wurtzite GaN with In on 33.3% of the cation sites, (0001) film at -1% biaxial strain, one quasi-random Ga32In16N48 cell, single domain; r2SCAN+rVV10 (remark: not checked against measurements); stiffness tensor element c11: 316 GPa; stiffness tensor element c12: 140 GPa; stiffness tensor element c13: 105 GPa; stiffness tensor element c33: 348 GPa; stiffness tensor element c44: 74 GPa